Q: What does r2SCAN+rVV10 give for As1 Se3 Te2 Y6 (C2/m, monoclinic)?
A: The enthalpy of formation is -1.86 eV/atom.

Q: What does r²SCAN give for beta-sodium diuranate?
A: The stiffness matrix element C46 is -9.4 GPa.